rhombohedral perovskite lanthanum aluminum oxide ((0001)-plane biaxial strain: +2%) was studied in DFT-r2SCAN, where its directional harmonic mean hole mass ⟨1/mh*⟩⁻¹ equals 1.101 mₑ, its strain-induced change in total energy equals 11.65 meV/atom and its half-trace of the in-plane stress tensor (compression negative) equals 8.637 GPa. Ge₂SSe [P2₁/m] (ε_[010] = -0.75%, uniaxial) was studied in GLLB-SC, where its directional harmonic mean hole mass ⟨1/mh*⟩⁻¹ equals 1.101 mₑ. Cd₅HgS₆ [P3m1] (+3.38% shear, axes [0001] and [112̄0]) was studied in DFT-r2SCAN, where its directional harmonic mean hole mass ⟨1/mh*⟩⁻¹ equals 0.371 mₑ, its strain-induced change in total energy equals 1.307 meV/atom and its shear stress equals 0.480 GPa. Cd₂ZnS₂Se [P3m1] ((0001)-plane biaxial strain: +2.25%) was studied in DFT-PBE, where its directional harmonic mean hole mass ⟨1/mh*⟩⁻¹ equals 0.325 mₑ. Mg₃Zn₂O₅ [C2/m] ((001)-plane biaxial strain: -0.8%) was studied in DFT-PBE (remark: doubtful), where its directional harmonic mean hole mass ⟨1/mh*⟩⁻¹ equals 0.999 mₑ. Within DFT-PBEsol, SnSi₅Ge₆ [C2] is found to have a directional harmonic mean hole mass ⟨1/mh*⟩⁻¹ of 0.122 mₑ. Within DFT-r2SCAN, cubic perovskite YAlO3 [Pm-3m] (at 5 GPa) is found to have a directional harmonic mean hole mass ⟨1/mh*⟩⁻¹ of 0.748 mₑ. Within DFT-PBEsol, LaYNb₂O₈ [P2] ((100)-plane biaxial strain: +0.75%) is found to have a directional harmonic mean hole mass ⟨1/mh*⟩⁻¹ of 1.899 mₑ, a strain-induced change in total energy of 0.933 meV/atom and a half-trace of the in-plane stress tensor (compression negative) of 1.812 GPa.